Simulation summary

We ran the study of doping limits (r2SCAN+rVV10, against HSE06's band edges) on CdGaSbTe in Pmn2_1 and found that its n-type Fermi-level pinning position below the conduction band edge is -0.01 eV. We ran the study of doping limits (r2SCAN, against HSE06's band edges) on TbCuW2O8 in P-1 and found that its n-type Fermi-level pinning position below the conduction band edge is 1.61 eV. When Ge3Sb2O9 in P6_3/m is calculated with the study of doping limits (r2SCAN+rVV10, against HSE06's band edges), the n-type Fermi-level pinning position below the conduction band edge is 1.30 eV. We ran the study of doping limits (r2SCAN+rVV10, against HSE06's band edges) on LiAlTe2 in I-42d and found that its n-type Fermi-level pinning position below the conduction band edge is 0.87 eV and its Fermi-level limit for hole doping, measured upward from the top of the valence band is 0.29 eV. When CuMgVO4 in Cmcm is calculated with the study of doping limits (r2SCAN, against HSE06's band edges), the n-type Fermi-level pinning position below the conduction band edge is 1.43 eV and the Fermi-level limit for hole doping, measured upward from the top of the valence band is 0.17 eV. When Ba2As2S5 in Pca21 is calculated with the study of doping limits (r2SCAN+rVV10, against HSE06's band edges), the n-type Fermi-level pinning position below the conduction band edge is 0.15 eV, the Fermi-level limit for hole doping, measured upward from the top of the valence band is -0.15 eV and the doping limit (lesser of n-type and p-type) is -0.15 eV. We ran the study of doping limits (r2SCAN+rVV10, against HSE06's band edges) on Mg2Hg3S5 in I-4m2 and found that its n-type Fermi-level pinning position below the conduction band edge is -0.35 eV, its Fermi-level limit for hole doping, measured upward from the top of the valence band is 0.34 eV and its max(n-type doping limit below CBM, p-type doping limit above VBM) is 0.34 eV. We ran the study of doping limits (r2SCAN+rVV10, against HSE06's band edges) on SnSb2Te4 in R-3m and found that its n-type Fermi-level pinning position below the conduction band edge is 0.422 eV and its Fermi-level limit for hole doping, measured upward from the top of the valence band is -0.24 eV. When La12Sn5S28 in P1 is calculated with the study of doping limits (r2SCAN+rVV10, against HSE06's band edges), the n-type Fermi-level pinning position below the conduction band edge is 0.42 eV and the Fermi-level limit for hole doping, measured upward from the top of the valence band is 1.01 eV. We ran the study of doping limits (r2SCAN+rVV10, against HSE06's band edges) on BiInTe in Pnma and found that its n-type Fermi-level pinning position below the conduction band edge is -0.22 eV and its Fermi-level limit for hole doping, measured upward from the top of the valence band is -0.16 eV. We ran the study of doping limits (r2SCAN, against HSE06's band edges) on CrVO4-type TlPO4 and found that its n-type Fermi-level pinning position below the conduction band edge is -0.75 eV. When In6Se7 in P2_1/m is calculated with the study of doping limits (r2SCAN+rVV10, against HSE06's band edges), the n-type Fermi-level pinning position below the conduction band edge is 0.28 eV, the Fermi-level limit for hole doping, measured upward from the top of the valence band is -0.15 eV and the doping limit (lesser of n-type and p-type) is -0.15 eV. When PbSb4Te7 in P-3m1 is calculated with the study of doping limits (r2SCAN+rVV10, against HSE06's band edges), the n-type Fermi-level pinning position below the conduction band edge is 0.383 eV and the Fermi-level limit for hole doping, measured upward from the top of the valence band is -0.12 eV. When LaGaTe2 in P21/m is calculated with the study of doping limits (r2SCAN, against HSE06's band edges), the n-type Fermi-level pinning position below the conduction band edge is 0.57 eV and the Fermi-level limit for hole doping, measured upward from the top of the valence band is 0.20 eV. When Sr3(AsO4)2 in R-3m is calculated with the study of doping limits (r2SCAN+rVV10, against HSE06's band edges), the n-type Fermi-level pinning position below the conduction band edge is 1.39 eV, the Fermi-level limit for hole doping, measured upward from the top of the valence band is 1.41 eV and the doping limit (lesser of n-type and p-type) is 1.39 eV. When CdAl4As4Se in R3m is calculated with the study of doping limits (r2SCAN, against HSE06's band edges), the n-type Fermi-level pinning position below the conduction band edge is 0.45 eV and the Fermi-level limit for hole doping, measured upward from the top of the valence band is 0.50 eV.